| compound | case | theory | remark | O 1s binding energy (referenced to the vacuum level of the adsorbate-free surface, calibrated to one measured line) [eV] | O 1s core-level shift with respect to the substrate line [eV] |
|---|---|---|---|---|---|
| low-cristobalite SiO₂ (101) facet carrying trimethylsilyloxy groups at 2.4/nm² and OH at 2.4/nm² | surface O atom (bonded to H and Si, and to Si of the adsorbate; 3.3 Å below the adsorbate-free surface's top heavy atom) beside intact adsorbed SiH2, adsorbed at an areal density of 0.61/nm² | PBEsol ΔSCF on r2SCAN+rVV10 geometries | its lab check passed, but had no case like this; one of several forms of this termination; at best metastable, as a reacted form is lower | 539.14 | 1.92 |